wurtzite AlN [P63mc], S on N's site next to Zr on Al's site, in its lowest form at each charge by DD-r2SCAN (remark: not checked against measurements) => lowest principal value of the elastic dipole (positive if it expands the crystal) (charge +1, Fermi level at the valence band top) 27.7 eV, middle principal value of the elastic dipole (positive if it expands the crystal) (charge +1, Fermi level at the valence band top) 29.8 eV, highest principal value of the elastic dipole (positive if it expands the crystal) (charge +1, Fermi level at the valence band top) 31.4 eV
aqueous-phase oxidative attack of H2SO5 on the Ge–Ge bond of a GeH(GeH3)2-GeH3 cluster representing germanium, microsolvated by 3 additional waters, 1 M etchant with its components preassociated, oxidation in a single step by ωB97M-V/SMD//B3LYP-D4 (remark: this method missed its lab check; probably too high, as this functional overestimates saddles with a long O-O bond) => Gibbs energy of the transition state relative to the separated reactants (2 Ge-O bonds form, Ge-Ge breaks and O-O breaks, 25 °C) 143.5 kJ/mol
diamond-cubic Ge [Fd-3m], Mg on Ge's site, at the measured lattice, charge -1, spin 1/2, about Cs symmetry, nucleus: Ge with 4 Ge at 2.45 Å, 3.89 Å from the atom with the most spin by DFT-HSE06 (remark: not fully relaxed; probably depends on the cell's size; sensitive to the k-mesh; the isotropic part lacks core polarization) => principal ⁷³Ge hyperfine value (smallest in size) -0.86 MHz, principal ⁷³Ge hyperfine value (middle in size) -0.91 MHz, principal ⁷³Ge hyperfine value (largest in size) -6.75 MHz
CoSi2(111) with Si–Co–Si trilayer termination and 8.2 O atoms nm⁻² adsorbed on the initially clean surface, removal of one surface atom as SiO(g), 1.10 nm² surface cell by RPBE//r2SCAN+rVV10 (remark: not checked against measurements; a rebuilt layer, which a real surface needn't reach; an upper bound) => removal energy (at the easiest site found, with any ligands taken from the surface) 2.44 eV
a-InZnO (In:Zn = 1:2), O atom (neighbours Zn at 1.99 Å (which has 4 O), Zn at 2.01 Å (4 O), Zn at 2.05 Å (4 O), In at 2.17 Å (5 O); 2.59 Å from the defect) at an O vacancy (charge +2; the missing O was bonded to 1 In and 3 Zn; nearest metals Zn at 1.9 Å, Zn at 2.3 Å, In at 2.3 Å, Zn at 2.6 Å and Zn at 2.9 Å) by HSE06 ΔSCF on r2SCAN geometries (remark: not checked against measurements; a learned potential made the glass; without the cell's charged background, about 0.2 eV higher per unit of positive charge) => core-level O 1s binding-energy shift (relative to its element's mean in the defect-free film) 0.62 eV
ordered Ga0.75Al0.25P [P-43m], potassium incorporated on the gallium sublattice, atomically ordered alloy by DFT-HSE06 => distance from the K atom to its nearest neighbour, P (charge -2) 2.82 Å, displacement of the K atom from the lattice site (charge -2) 0.66 Å
PtF2/Pt(111) by rev-vdW-DF2 (remark: this method missed its lab check) => adsorption energy (negative if bound) -2.78 eV, formation energy (against Pt(s), HF(g) and H2(g)) 1.80 eV
bare (1-102) surface of α-Al2O3, ordered monolayer of the thiol C10H5F17S (R-SH → RS* + H*, R = 1H,1H,2H,2H-perfluorodecyl, H* on a surface anion), 3.08 molecules/nm², 3 per cell by rev-vdW-DF2 (remark: not checked against measurements) => reaction energy per molecule (from the uncoated surface and the gas, negative if favourable) -2.01 eV, reaction energy per area (from the uncoated surface and the gas, negative if favourable) -6.2 eV/nm²
surface reaction Si3H8_ads → SiH3SiHSiH3_ads + H_ads on tetragonal MoSi2(110) terminated by both Mo and Si atoms by rev-vdW-DF2 (remark: not checked against measurements; an adsorbate has partly split) => reaction energy (each species adsorbed separately) -0.13 eV
polar orthorhombic (Pca21) ZrO2 with Al on 6.25% of the cation sites and Cl on 3.12% of the anion sites, no applied stress, random alloy modelled by one Zr30Al2O62Cl2 SQS, single-domain, axis convention: 1 the longest axis, 3 parallel to P on the fluorite-referenced branch by DFT-PBEsol (remark: not checked against measurements) => elastic constant C11 284 GPa, elastic constant C22 351 GPa, elastic constant C33 350 GPa, elastic constant C23 117 GPa, elastic constant C13 80 GPa, elastic constant C12 112 GPa
gas-phase ligand exchange Pt(MeCp)(CH3)3 + Al(C2H5)3 → Pt(C2H5)(MeCp)(CH3)2 + Al(C2H5)2(CH3) by PBE0-D3(BJ)//ωB97X-D3(BJ) (remark: not checked against measurements; a lower saddle may exist) => transition-state enthalpy at 298 K (relative to the separated reactants, singlet path, step 1 of 2) 54.4 kJ/mol
amorphous In-Ga-Zn oxide (In:Ga:Zn = 1:2:1), nearest metal to an H on metal at an O vacancy holding one H (charge -1; with two electrons trapped on metals) by HSE06 on r2SCAN geometries (remark: such values missed their lab check; a learned potential made the glass; some sites may ionize in a larger cell; some sites include a lasting rearrangement of the glass; most sites are probably less stable than at charge +1) => size of the quadrupole coupling C_Q of ⁶⁷Zn (mean over 9 sites where that is Zn) 18.6 MHz, size of the quadrupole coupling C_Q of ⁶⁷Zn (lowest of 9 sites where that is Zn) 7.8 MHz, size of the quadrupole coupling C_Q of ⁶⁷Zn (highest of 9 sites where that is Zn) 28.6 MHz, scatter (1σ) of the size of the quadrupole coupling C_Q of ⁶⁷Zn (over 9 sites where that is Zn) 6.7 MHz, size of the quadrupole coupling C_Q of ⁶⁷Zn (mean over the 5 sites where it's bonded to 3 O and 1 H) 19.2 MHz, size of the quadrupole coupling C_Q of ⁶⁷Zn (mean over the 4 sites where it's bonded to 4 O and 1 H) 17.7 MHz
oxygen vacancy in amorphous indium–silicon oxide (In:Si atomic ratio 5:1), electron chemical potential at the CBM, ½O2 as the reservoir by DFT-r2SCAN (remark: a learned potential made the glass; not checked against measurements) => standard deviation over sites of the formation energy (charge +2) 0.77 eV
amorphous In-Ga-Zn-O (In:Ga:Zn = 1:1:4), Zn atom (bonded to 5 O; 3.98 Å from the defect) at an O vacancy (charge +2; the missing O was bonded to 2 In and 2 Zn; nearest metals Zn at 2.2 Å, Zn at 2.2 Å, Ga at 2.7 Å, In at 2.8 Å and In at 2.9 Å) by DFT-r2SCAN (remark: not checked against measurements; a learned potential made the glass; without the cell's charged background, about 0.2 eV higher per unit of positive charge; with the core hole its sign may differ) => initial-state Zn 1s binding-energy shift (relative to its element's mean in the defect-free film) -0.13 eV, initial-state Zn 1s binding-energy shift (relative to the same atom without the defect) 0.44 eV
cubic In2O3, defect pair of a hydrogen interstitial and carbon incorporated on the oxygen sublattice, charge 0, spin 1/2, about C1 symmetry, nucleus: In with 5 O at 2.12 to 2.22 Å, 1 H at 2.21 Å and 1 C at 2.48 Å, 2.48 Å from the atom with the most spin by DD-PBE0 on HSE06 geometries (remark: this charge is never the stable one; the isotropic part lacks core polarization) => isotropic ¹¹⁵In hyperfine coupling a 32.2 MHz, axial ¹¹⁵In hyperfine coupling b (A∥ = a + 2b) 23.4 MHz
a Si dangling bond (backed by two Si and one O) near the interface of HfO2/SiO2 on Si(001) (model 2), 0.5 Å into the Si from interface 1, the upper (001) face of Si against SiO2, total charge 0, reaction: Si• + HF → Si-F + H by RPBE + transition-state theory with a kT/h prefactor (remark: one path at one site in one model; the released atom ends up bonded, not free; not checked against measurements) => log10 of the zero-point-corrected reverse rate per second (at 125 °C) -20.2, log10 of the zero-point-corrected reverse rate per second (at 400 °C) -6.4
hydroxylated m-HfO2(-111) surface (OH coverage: 2.3 nm⁻² terminal, 2.3 nm⁻² bridging), band of the antisymmetric Hf-O stretch of O bonded to three Hf and Mo (one mode per cell) at the reacting site after the step O-MoO2Cl* + H2O → O-MoO2(OH)* + HCl (earlier: MoO2Cl2 binds at O-H and loses Cl as HCl), cell area 1.3 nm² by rev-vdW-DF2 (remark: not checked against measurements; the product may have lower forms; less sure, as it couples to atoms that were held) => infrared intensity (per cell, field normal to the surface) 3.8 km/mol
gas-phase reaction MoH2Cp2 + SiCl(OSiH3)3 → MoHCp2Cl + SiH(OSiH3)3, second reactant: a molecular model of a chloride; surface modeled: silica by PBE0-D3(BJ)//ωB97X-D3(BJ) (remark: not checked against measurements) => reaction enthalpy at 298 K 44.8 kJ/mol
reaction Rh(C2H4)2(acac)* → Rh(C2H4)(acac)* + C2H4* on Rh(111) precovered with 23.5 B per nm², 1.57 nm² cell, acac: acetylacetonate by optB88-vdW//rev-vdW-DF2 (remark: the same calculation in rev-vdW-DF2 missed its lab check on clean surfaces' barriers; the layer has a lower arrangement that the search missed; the surface itself rearranges; the search may have missed a lower arrangement of the layer; it binds differently on the clean surface; the clean surface's value is doubtful) => energy of the transition state less that on the clean surface, both relative to the gas 0.32 eV
clean MgO(100) surface, C atom (in C5HF6O2; bonded to 3 F and C; one of 2 alike) of reacted hexafluoroacetylacetone (enol) (split into C5HF6O2 (on Mg) and H (on O)), surface coverage 0.71 nm⁻² by PBEsol ΔSCF on r2SCAN+rVV10 geometries (remark: its lab check passed, but had no case like this; other products may be lower; less sure, as electrons probably drifted into a level that the hole pulls down) => core-level C 1s binding energy (from the vacuum level of the adsorbate-free surface, calibrated to one measured line) 296.93 eV
bare Ta(110), ordered monolayer of the alcohol C18H38O (R-OH → RO* + ½ H2, R = octadecyl) by BEEF-vdW on rev-vdW-DF2 geometries (remark: this kind of calculation missed its lab check) => packing density with the lowest energy per molecule (out of 3.72, 4.35 and 5.21) 4.35 molecules/nm²
the gas-phase ligand exchange WH2Cp2 + SiCl4 → WHCp2Cl + SiHCl3 by transition-state theory with Eckart tunneling on r2SCAN-D4//ωB97X-D3(BJ) (remark: not checked against measurements) => log10 of the rate constant in cm³ molecule⁻¹ s⁻¹ (100 °C, high-pressure limit) -35.5, log10 of the rate constant in cm³ molecule⁻¹ s⁻¹ (200 °C, high-pressure limit) -31.2, log10 of the rate constant in cm³ molecule⁻¹ s⁻¹ (300 °C, high-pressure limit) -28.4, log10 of the rate constant in cm³ molecule⁻¹ s⁻¹ (400 °C, high-pressure limit) -26.4
Sc,V-codoped polar orthorhombic HfO2 (Pca2₁) with 3.12% Sc and 3.12% V on the cation sites, stress-free, single Hf30ScVO64 special quasirandom structure, lowest-barrier path found without constraints for polarization reversal in 32 formula units by HSE06 on r2SCAN+rVV10 geometries (remark: not checked against measurements) => switching barrier 43.4 meV per formula unit
SiH3N(CH3)2(ads) → SiH2N(CH3)2(ads) + H(ads) on iPr-dad-precovered (0.6 nm⁻²) Co/Si-terminated CoSi(100), 1.56 nm² cell, iPr-dad: 1,4-diisopropyl-1,4-diazabutadiene by rev-vdW-DF2 (remark: this method missed its lab check on clean surfaces' barriers) => energy of the transition state relative to the gas-phase reactant -1.93 eV